Simulation summary

According to r2SCAN+rVV10, the band of the rock of CH3 bonded to Si (the highest in wavenumber of 3 such; 3 modes per cell) at the reacting site after the step O-H* + SiMe3(NMe2) → O-SiMe3* + HNMe2 on fully OH-passivated Si(111) (one group on each first-layer atom) (in-plane cell area of 1.2 nm²) (remark: an idealized termination; the product may have lower forms) has a contribution of the assigned motion to the band of 73 %.
At the r2SCAN+rVV10 level, the band of the bend of OH bonded to Si (mixed with the Si-O stretch of OH bonded to Si; the higher in wavenumber of 2 such; one mode per cell) at the reacting site before the step O-SiH2I* + H2O → O-SiH2(OH)* + HI (earlier: SiH2I2 binds at O-H and loses I as HI) on Q³ α-cristobalite SiO2(101) surface (4.9 SiOH nm⁻²) (in-plane cell area of 1.6 nm²) shows a contribution of the assigned motion to the band of 42 %.